Computed values

When AlCu$_{2}$InS$_{3}$Se (P1) is calculated with DD-RSH-CAM with spin-orbit coupling, the offset of the lowest direct gap above the band gap calculated with DD-RSH-CAM is 0.00 eV. We ran DD-RSH-CAM with spin-orbit coupling on CuCdBS3 (Cc) and found that its offset of the lowest direct gap above the band gap calculated with DD-RSH-CAM is 0.40 eV. We ran DD-RSH-CAM with spin-orbit coupling on AlCuSSe (I2$_{1}$2$_{1}$2$_{1}$) and found that its offset of the lowest direct gap above the band gap calculated with DD-RSH-CAM is 0.00 eV. When As$_{2}$BeSi$_{3}$ (I$\bar{4}$m2) is calculated with DD-RSH-CAM with spin-orbit coupling, the offset of the lowest direct gap above the band gap calculated with DD-RSH-CAM is 0.00 eV. When As$_{2}$Cs$_{6}$Ni$_{3}$P$_{4}$ (Cmcm) is calculated with DD-RSH-CAM with spin-orbit coupling, the offset of the lowest direct gap above the band gap calculated with DD-RSH-CAM is 0.21 eV. When Fr2GeO3 (C2/m) is calculated with DD-RSH-CAM with spin-orbit coupling, the offset of the lowest direct gap above the band gap calculated with DD-RSH-CAM is 0.06 eV. We ran DD-RSH-CAM with spin-orbit coupling on Be$_{3}$Se$_{2}$Te (Cc) and found that its offset of the lowest direct gap above the band gap calculated with DD-RSH-CAM is 0.34 eV. We ran DD-RSH-CAM with spin-orbit coupling on Ge$_{4}$Te$_{5}$Zn (P3m1) and found that its offset of the lowest direct gap above the band gap calculated with DD-RSH-CAM is 0.14 eV. When monoclinic AlGaO$_{3}$ is calculated with DD-RSH-CAM with spin-orbit coupling, the offset of the lowest direct gap above the band gap calculated with DD-RSH-CAM is 0.05 eV. We ran DD-RSH-CAM with spin-orbit coupling on Cs2HgSnTe4 (I-42m) and found that its offset of the lowest direct gap above the band gap calculated with DD-RSH-CAM is 0.65 eV. We ran DD-RSH-CAM with spin-orbit coupling on N$_{4}$Si$_{2}$W (P6$_{3}$/mmc) and found that its offset of the lowest direct gap above the band gap calculated with DD-RSH-CAM is 0.10 eV. When GeOsSe (Pmn21) is calculated with DD-RSH-CAM with spin-orbit coupling, the offset of the lowest direct gap above the band gap calculated with DD-RSH-CAM is 0.30 eV.